Computed values

* corundum (Al2O3), Au interstitial, charge 0, spin 1/2, about C1 symmetry, nucleus: Al with 5 O at 1.77 to 1.99 Å, 2.41 Å from the atom with the most spin: HSE06 (remark: this charge is never the stable one; the isotropic part lacks core polarization) ²⁷Al principal hyperfine constant Aii (smallest in magnitude) 64.2 MHz, aluminum-27 A-tensor principal value ranked second by magnitude 64.4 MHz, principal ²⁷Al hyperfine coupling of largest magnitude 77.9 MHz